Calculated properties

* aluminium nitride (P6₃mc, hexagonal), periodically ordered alloy containing 1 C_Al per 8 Al lattice sites, wurtzite, charge-neutral Al₇CN₈ supercell, space group P3m1, uniaxial tension along [0001], other stress components relaxed: HSE06 on r²SCAN geometries (remark: on a coarse k-mesh that may miss the band edges) band gap (from the highest filled to the lowest empty level, so zero if the guest adds carriers, at r2SCAN's highest stress) 0.00 eV
* the Σ65 (740)[001] symmetric tilt grain boundary in diamond-cubic Si: HSE06 hybrid DFT (remark: from thin grains and few k-points, so it can be tenths of an eV off) theoretical band gap 1.23 eV, highest occupied level relative to the bulk valence band maximum 0.00 eV, lowest empty level relative to the bulk conduction band minimum 0.09 eV
* the (-201) twin boundary in monoclinic HfO2: DFT (PBEsol) (remark: from thin grains and few k-points, so it can be tenths of an eV off; the two grains' band edges are offset, which narrows the gap) theoretical band gap 3.99 eV